oP32-Ge; r2SCAN; mean electron mass: 0.20 electron masses [observed: Ge (Fd-3m): electron mass = 1.64 m_e (heavy electrons (larger of two masses))]
SrCdP4O12 in P21/c; HSE06; calculated band gap: 6.61 eV
ScRuAl3 in Pm-3m, no. 221; r2SCAN; reflectance (450 nm): 48 %; reflectance (550 nm): 47 %; reflectance (633 nm): 54 %; reflectance (650 nm): 54 %
CsNaPb2I6 in R3, no. 146; r²SCAN+rVV10; mean Bader charge (Cs): 0.84 e; mean Bader charge (Na): 0.88 e; mean Bader charge (Pb): 1.02 e; mean Bader charge (I): -0.63 e